Si, carbon–zinc defect pair (C_i–Zn_Si), charge -1, spin 1/2, about C2v symmetry, nucleus: Si with 4 Si at 2.36 to 2.37 Å, 4.99 Å from the atom with the most spin, mean of 4 alike
functional: r2SCAN on HSE06 geometries
remark: a lower, rearranged state exists; the isotropic part lacks core polarization
Fermi-contact hyperfine coupling a for silicon-29: -10.0 MHz
silicon-29 dipolar hyperfine coupling constant (A∥ − A_iso)/2: -0.24 MHz